Computed values

With rev-vdW-DF2, we obtain for the (001) surface of LaPtGe2 in Cmcm (11.0 Å film) a vacuum work function of 3.86 eV. Calculations on the (100) surface of BaPd2SnSb in P4/nmm (7.0 Å film) with HSE06 yield a vacuum work function of 3.52 eV. Calculations on a tellurium-for-tungsten substitution in tungsten trioxide (WO<sub>3</sub>) in Pbcn (1 in 8) with PBE0 (remark: doubtful: the cells may differ in a second way, such as a distortion that only some of them made, so their differences needn't come from the stated change) yield a calculated largest eigenvalue gap in the neighborhood of the Fermi level of 3.744 eV and a calculated E<sub>LUMO</sub> − E<sub>HOMO</sub> of 3.744 eV. As measured, undoped WO3 (monoclinic, P21/c) has a band gap of 2.8 eV. With r2SCAN+SOC, we obtain for a neutral titanium antisite on the tantalum site in TiTaAlN in P-6m2 (32-atom cell) a density of states N(E) averaged over approximately E<sub>F</sub> ± 0.4 eV of 0.401 states/eV per atom. Calculations on a (010)-oriented surface of MnBSi in P2<sub>1</sub>/m (4.3 Å film) with PBEsol+SOC yield a density of states N(E) averaged over approximately E<sub>F</sub> ± 0.2 eV of 0.497 states/eV per atom, a maximum spin magnetic moment on a single atom of 2.147 μB and a magnitude of the largest atomic orbital magnetic moment of 0.023 μB. Calculations on the (0001) surface of La2Pd6B in P-3m1 (5.3 Å film) with HSE06 (remark: doubtful) yield a vacuum work function of 3.46 eV. Calculations on the (010) surface of CuHgSI in Pna21 (8.3 Å film) with HSE06 yield a calculated direct gap E<sub>g</sub>,dir of 2.153 eV. With PBEsol, we obtain for a (111) film of Cr2Pt6B (about 14 Å thick (on the ordered crystal's own axes), with W for the outermost Cr) a density of states N(E) averaged over approximately E<sub>F</sub> ± 0.2 eV of 0.766 states/eV per atom, a spin polarisation near the Fermi level of 57.72 % and a maximum spin magnetic moment on a single atom of 3.475 μB.